{"compound": "rhombohedral InGa3PAs3", "space_group": "R3m", "system": "substitutional Pb impurity at the In site, 1 in every 4 substituted", "method": "DFT-LDA", "calculated gap between filled and empty levels [eV]": 0.000}
{"compound": "monoclinic LaTiP2O8", "space_group": "C2", "method": "HSE", "calculated gap between filled and empty levels [eV]": 3.224, "largest spin moment on one atom [μB]": 0.756}
{"compound": "trigonal potassium hexafluoropalladate(IV)", "space_group": "P-3m1", "system": "substitutional Cu impurity at the Pd site, 1 in every 6 substituted", "method": "HSE", "calculated gap between filled and empty levels [eV]": 1.163, "net spin moment of the cell [μB]": 1, "largest spin moment on one atom [μB]": 0.547}
{"compound": "monoclinic Cd3Ga2GeO8", "space_group": "Cm", "system": "neutral Cd-site vacancy (site 3 of 3), 28-atom supercell", "method": "RS-DDH", "calculated gap between filled and empty levels [eV]": 1.241, "net spin moment of the cell [μB]": 2, "largest spin moment on one atom [μB]": 0.607}
{"compound": "alpha-nickel molybdate", "system": "substitutional Fe impurity at the Ni site (site 2 of 2), 1 in every 4 substituted", "method": "HSE", "calculated gap between filled and empty levels [eV]": 1.740, "net spin moment of the cell [μB]": 10, "largest spin moment on one atom [μB]": 3.677}
{"compound": "trigonal In4Ga2As3Sb3", "space_group": "P3m1", "system": "substitutional Pb impurity at the In site (site 4 of 4), 1 in every 12 substituted", "method": "HSE", "calculated gap between filled and empty levels [eV]": 0.000}
{"compound": "Sn3GeSi6", "space_group": "R3m", "system": "In substituting for Sn (site 2 of 3), 1 in 12", "method": "HSE", "calculated gap between filled and empty levels [eV]": 0.000}
{"compound": "rhombohedral palladium bismuth manganese oxide PdBi2MnO6", "space_group": "R3", "system": "substitutional Cr impurity at the Mn site, 1 in every 4 substituted", "method": "HSE", "remark": "not the ground state; doubtful: the cells may be in different spin or electronic states, so their differences needn't come from the stated change", "calculated gap between filled and empty levels [eV]": 0.000, "net spin moment of the cell [μB]": 13}
{"compound": "monoclinic CaTiP2O8", "space_group": "C2/m", "system": "neutral P self-interstitial, 36-atom supercell", "method": "DD-r2SCANH", "calculated gap between filled and empty levels [eV]": 2.886, "net spin moment of the cell [μB]": 1, "largest spin moment on one atom [μB]": 0.765}
{"compound": "tetragonal CdHgSeTe", "space_group": "P-4m2", "method": "DFT-LDA", "calculated gap between filled and empty levels [eV]": 0.000}
{"compound": "orthorhombic Ga4NP2As", "space_group": "Pmm2", "system": "substitutional S impurity at the As site, 1 in every 4 substituted", "method": "GGA-PBEsol", "calculated gap between filled and empty levels [eV]": 0.000}
{"compound": "orthorhombic ordered In0.625Ga0.375As", "space_group": "Pmm2", "system": "substitutional Sn impurity at the As site (site 1 of 6), 1 in every 16 substituted", "method": "HSE", "calculated gap between filled and empty levels [eV]": 0.000}
{"compound": "orthorhombic ordered Ge0.125Si0.875", "space_group": "Pmn21", "system": "neutral Ge-site vacancy, 32-atom supercell", "method": "HSE", "calculated gap between filled and empty levels [eV]": 0.000}
{"compound": "orthorhombic Pb3CdSeTe3", "space_group": "Amm2", "system": "substitutional Al impurity at the Pb site (next to 2 Se and 4 Te), 1 in every 12 substituted", "method": "AM05", "calculated gap between filled and empty levels [eV]": 0.000}
{"compound": "trigonal barium strontium silver phosphide BaSrAg2P2", "space_group": "P-3m1", "method": "GGA-PBEsol", "calculated gap between filled and empty levels [eV]": 0.049}
{"compound": "InGaAlN3", "space_group": "Cc", "system": "Hg substituting for In, 1 in 6", "method": "DFT-LDA", "remark": "doubtful", "calculated gap between filled and empty levels [eV]": 0.000}